DFT results

Formula  Space group  Case  Method  Result
OsAl₃  P6₃/mmc  -  G0W0 from r2SCAN  τ_e at 2 eV (G₀W₀) 11.0 fs; G0W0 electron inelastic mean free path at 2 eV 5.7 nm; G0W0 electron inelastic mean free path at 5 eV 1.7 nm; G0W0 quasiparticle lifetime of holes 2 eV below the Fermi level 5.7 fs; hole IMFP at 2 eV (G0W0) 2.0 nm
YFe4Al  F-43m  -  r2SCAN, at 300 K with vibrations  phonon-corrected volume V at 300 K from the r2SCAN meta-GGA 15.18 A^3/atom
orthorhombic Y₂W₃O₁₂  Pbcn  -  HSE06, of the electrons alone, at long wavelengths  birefringence Δn 0.016; optical index n 1.595
Ag2CdSiTe4  I-42m  -  r2SCAN+rVV10  compression modulus 48 GPa
BaZr(BO₃)₂  R3̄c  -  DD-r2SCANH with spin-orbit coupling  difference between the lowest direct and fundamental band gaps (E_dir − E_g) in DD-r2SCANH 0.00 eV
Sc2Cu3  I4/mmm  -  r2SCAN, from the Fermi surface  direction-averaged plasma frequency 4.55 eV
SrB4O7  Pmn21  temperature: 300, grain: 20, mass of: Sr, mass: 16.0  Boltzmann equation in the hybrid HSE06, with Sr's mass set to 16  mean LTC at 300 K and 20 nm grain size from BTE calculations with the HSE06 hybrid functional after changing one element's atomic mass 7.29 W/m-K
La₂InBi₄  P4̄m2  -  r2SCAN+rVV10  compression modulus 50 GPa
YCo2Si2  I4/mmm  -  r2SCAN+rVV10  formation enthalpy -0.8 eV atom⁻¹
Sc2Ti2N3  C2/m  -  DFT (r2SCAN)  modulus of rigidity (G) 138 GPa; elastic modulus 333 GPa
Co₃Zn₅  P4/mmm  -  DFT (r2SCAN)  magnetic moment 0.6 μB per atom
Sr2TeBr2  R-3m  -  r2SCAN+rVV10  formation enthalpy -2.2 eV atom⁻¹